Computed values

Compound; Space group; Theory; Result
Cs2KPaSe4; P2/m, No. 10; r2SCAN+rVV10; "hole effective mass along b 1.0 m_e; c-axis hole mass mh,c 1.0 m_e; mh* (⊥ bc plane) 2.1 m_e"
Y6NiGa2; P-62m, No. 189; DFT (r2SCAN); "avg. Bader charge (Y) 1.19 e; avg. Bader charge (Ni) -2.72 e; avg. Bader charge (Ga) -2.21 e"